{"formula": "Hf2ZrTa3N6", "sg": "P3m1, trigonal", "xc": "PET-MAD-S 1.6 (machine-learned potential)", "G_VRH [GPa]": 183.4, "Young's modulus (Voigt–Reuss–Hill average) [GPa]": 441.1, "elastic constant C11 [GPa]": 499.5, "elastic constant C12 [GPa]": 144.5, "elastic constant C13 [GPa]": 100.3, "elastic constant C33 [GPa]": 533.9}
{"formula": "RuNiGe2", "sg": "Pmn21, orthorhombic", "xc": "PET-OMat-S (machine-learned potential)", "G_VRH [GPa]": 68.76, "Young's modulus (Voigt–Reuss–Hill average) [GPa]": 179.9, "Voigt-Reuss-Hill Poisson ratio ν_VRH": 0.308, "aggregate compressional wave velocity VP [km/s]": 5.321, "transverse wave speed cT in a polycrystalline solid [km/s]": 2.802, "elastic-constant Debye temperature TD [K]": 382.9}
{"formula": "Sb4SeS2Te3", "sg": "P1", "xc": "PET-OMAD-S+D3(BJ) (machine-learned potential)", "G_VRH [GPa]": 21.19, "Young's modulus (Voigt–Reuss–Hill average) [GPa]": 55.24, "highest Γ-point phonon frequency of the simulation cell [cm⁻¹]": 231.4, "Sb4S3Te3–Sb4Se3Te3 mixing energy (P1 endmembers as reference) [meV atom⁻¹]": 0.774}
{"formula": "MgSn5O6", "sg": "Pmm2, orthorhombic", "xc": "MACE-MPA-0+D3(BJ) (machine-learned potential)", "G_VRH [GPa]": 18.61, "Young's modulus (Voigt–Reuss–Hill average) [GPa]": 49.81, "Voigt-Reuss-Hill Poisson ratio ν_VRH": 0.339}
{"formula": "Zn6Se3Te2S", "sg": "P1, triclinic", "xc": "Stillinger-Weber (force field)", "G_VRH [GPa]": 19.19, "Young's modulus (Voigt–Reuss–Hill average) [GPa]": 53.40, "highest Γ-point phonon frequency of the simulation cell [cm⁻¹]": 389.7, "Zn2SeTe–Zn2SeS mixing energy (P2 endmembers as reference) [meV atom⁻¹]": 8.339, "Voigt-Reuss-Hill Poisson ratio ν_VRH": 0.391, "aggregate compressional wave velocity VP [km/s]": 4.411}
{"formula": "Zr3CN2", "sg": "P-3m1", "xc": "PET-OMAD-S (machine-learned potential)", "G_VRH [GPa]": 144.4, "Young's modulus (Voigt–Reuss–Hill average) [GPa]": 357.9, "elastic constant C11 [GPa]": 413.0, "elastic constant C12 [GPa]": 127.3, "elastic constant C13 [GPa]": 150.3, "elastic constant C33 [GPa]": 380.7}
{"formula": "In2GaAlSb3As", "sg": "Pmm2, orthorhombic", "xc": "PET-OMat-S (machine-learned potential)", "G_VRH [GPa]": 23.64, "Young's modulus (Voigt–Reuss–Hill average) [GPa]": 60.08, "highest Γ-point phonon frequency of the simulation cell [cm⁻¹]": 292.9, "In2GaAlSb4–In2GaAlAs4 mixing energy (Pmm2 endmembers as reference) [meV atom⁻¹]": 20.64, "Voigt-Reuss-Hill Poisson ratio ν_VRH": 0.271, "empirical-model Hv [GPa]": 3.570}
{"formula": "ordered CdS0.5Se0.5", "sg": "Pmn21, orthorhombic", "xc": "DFT-r2SCAN", "G_VRH [GPa]": 16.12, "Young's modulus (Voigt–Reuss–Hill average) [GPa]": 44.16, "Voigt-Reuss-Hill Poisson ratio ν_VRH": 0.369, "aggregate compressional wave velocity VP [km/s]": 3.891, "transverse wave speed cT in a polycrystalline solid [km/s]": 1.771, "elastic-constant Debye temperature TD [K]": 197.8}
{"formula": "Ge3Si7C2", "sg": "Cm", "xc": "PET-OMat-S (machine-learned potential)", "G_VRH [GPa]": 64.87, "Young's modulus (Voigt–Reuss–Hill average) [GPa]": 159.1, "Voigt-Reuss-Hill Poisson ratio ν_VRH": 0.226, "empirical-model Hv [GPa]": 9.795, "aggregate compressional wave velocity VP [km/s]": 7.226, "transverse wave speed cT in a polycrystalline solid [km/s]": 4.297}
{"formula": "ordered ZnSe0.5S0.5", "sg": "P-4m2, tetragonal", "xc": "DFT-r2SCAN", "G_VRH [GPa]": 32.68, "Young's modulus (Voigt–Reuss–Hill average) [GPa]": 85.08, "elastic constant C11 [GPa]": 124.0, "elastic constant C12 [GPa]": 32.58, "elastic constant C13 [GPa]": 58.01, "elastic constant C33 [GPa]": 98.12}
{"formula": "Pt2CoNiGa3Al3", "sg": "Pm", "xc": "PET-OMat-S (machine-learned potential)", "G_VRH [GPa]": 61.77, "Young's modulus (Voigt–Reuss–Hill average) [GPa]": 160.3, "highest Γ-point phonon frequency of the simulation cell [cm⁻¹]": 356.2, "Pt2Ni2Ga3Al3–Pt2Co2Ga3Al3 mixing energy (Pm endmembers as reference) [meV atom⁻¹]": -2.338}
{"formula": "Cu2GaAlO4", "sg": "Pnnm, orthorhombic", "xc": "DFT-PBEsol", "G_VRH [GPa]": 70.98, "Young's modulus (Voigt–Reuss–Hill average) [GPa]": 187.5, "Voigt-Reuss-Hill Poisson ratio ν_VRH": 0.321, "aggregate compressional wave velocity VP [km/s]": 6.860, "transverse wave speed cT in a polycrystalline solid [km/s]": 3.522}
{"formula": "Fe2CoNi", "sg": "P4/mmm, tetragonal", "xc": "MEAM (force field)", "G_VRH [GPa]": 57.42, "Young's modulus (Voigt–Reuss–Hill average) [GPa]": 156.9, "elastic constant C11 [GPa]": 211.6, "elastic constant C12 [GPa]": 191.9, "elastic constant C13 [GPa]": 183.5, "elastic constant C33 [GPa]": 226.4}
{"formula": "AlInGa2Cu2O8", "sg": "Pm, monoclinic", "xc": "MACE-MPA-0 (machine-learned potential)", "G_VRH [GPa]": 41.21, "Young's modulus (Voigt–Reuss–Hill average) [GPa]": 113.9, "highest Γ-point phonon frequency of the simulation cell [cm⁻¹]": 651.6, "InGaCuO4–AlGaCuO4 mixing energy (R3m endmembers as reference) [meV atom⁻¹]": -2.695, "Voigt-Reuss-Hill Poisson ratio ν_VRH": 0.382, "aggregate compressional wave velocity VP [km/s]": 6.167}
{"formula": "Ga3Al3N2P4", "sg": "Cm, monoclinic", "xc": "PET-OMat-S (machine-learned potential)", "G_VRH [GPa]": 51.93, "Young's modulus (Voigt–Reuss–Hill average) [GPa]": 130.8, "Voigt-Reuss-Hill Poisson ratio ν_VRH": 0.259, "empirical-model Hv [GPa]": 7.841}
{"formula": "Na2TaNbO6", "sg": "P4/mmm, tetragonal", "xc": "DFT-PBEsol", "G_VRH [GPa]": 112.3, "Young's modulus (Voigt–Reuss–Hill average) [GPa]": 283.8, "elastic constant C11 [GPa]": 341.8, "elastic constant C12 [GPa]": 186.3, "elastic constant C13 [GPa]": 73.35, "elastic constant C33 [GPa]": 455.9}
{"formula": "Co3NiPd4", "sg": "R-3m, rhombohedral", "xc": "SevenNet-0 (machine-learned potential)", "G_VRH [GPa]": 57.88, "Young's modulus (Voigt–Reuss–Hill average) [GPa]": 155.4, "elastic constant C11 [GPa]": 252.2, "elastic constant C12 [GPa]": 111.8, "elastic constant C13 [GPa]": 107.0, "elastic constant C33 [GPa]": 337.2}
{"formula": "Sn2Si3C2Ge3", "sg": "R3m, rhombohedral", "xc": "PET-MAD-S 1.6 (machine-learned potential)", "G_VRH [GPa]": 44.20, "Young's modulus (Voigt–Reuss–Hill average) [GPa]": 113.2, "elastic constant C11 [GPa]": 134.3, "elastic constant C12 [GPa]": 52.44, "elastic constant C13 [GPa]": 53.93, "elastic constant C33 [GPa]": 195.9}
{"formula": "In3As2P", "sg": "Cmc21", "xc": "GFN1-xTB (tight binding)", "G_VRH [GPa]": 16.80, "Young's modulus (Voigt–Reuss–Hill average) [GPa]": 45.95, "Voigt-Reuss-Hill Poisson ratio ν_VRH": 0.368, "empirical-model Hv [GPa]": 2.537, "aggregate compressional wave velocity VP [km/s]": 3.897, "transverse wave speed cT in a polycrystalline solid [km/s]": 1.783}
{"formula": "InAlS3", "sg": "R3c", "xc": "PET-OMat-S (machine-learned potential)", "G_VRH [GPa]": 34.59, "Young's modulus (Voigt–Reuss–Hill average) [GPa]": 90.64, "elastic constant C11 [GPa]": 138.1, "elastic constant C12 [GPa]": 66.05, "elastic constant C13 [GPa]": 46.13, "elastic constant C33 [GPa]": 126.8}
{"formula": "BaHfGe2Cl", "sg": "Cc, monoclinic", "xc": "PET-OMat-S (machine-learned potential)", "G_VRH [GPa]": 17.26, "Young's modulus (Voigt–Reuss–Hill average) [GPa]": 44.14, "Voigt-Reuss-Hill Poisson ratio ν_VRH": 0.279}
{"formula": "WCu5", "sg": "P6322, hexagonal", "xc": "MACE-MPA-0 (machine-learned potential)", "G_VRH [GPa]": 50.93, "Young's modulus (Voigt–Reuss–Hill average) [GPa]": 139.9, "elastic constant C11 [GPa]": 275.7, "elastic constant C12 [GPa]": 178.7, "elastic constant C13 [GPa]": 119.2, "elastic constant C33 [GPa]": 273.6}
{"formula": "Ba4ZrTiSn2O12", "sg": "I4/mmm, tetragonal", "xc": "MACE-MPA-0 (machine-learned potential)", "G_VRH [GPa]": 83.43, "Young's modulus (Voigt–Reuss–Hill average) [GPa]": 208.9, "highest Γ-point phonon frequency of the simulation cell [cm⁻¹]": 710.0, "Ba2TiSnO6–Ba2ZrSnO6 mixing energy (P4/mmm endmembers as reference) [meV atom⁻¹]": -1.212}
{"formula": "TaV2C3", "sg": "Immm, orthorhombic", "xc": "PET-MAD-S 1.6 (machine-learned potential)", "G_VRH [GPa]": 131.0, "Young's modulus (Voigt–Reuss–Hill average) [GPa]": 331.9, "highest Γ-point phonon frequency of the simulation cell [cm⁻¹]": 636.3, "TaC–VC mixing energy (Fm-3m endmembers as reference) [meV atom⁻¹]": 10.52, "Voigt-Reuss-Hill Poisson ratio ν_VRH": 0.267, "aggregate compressional wave velocity VP [km/s]": 6.739}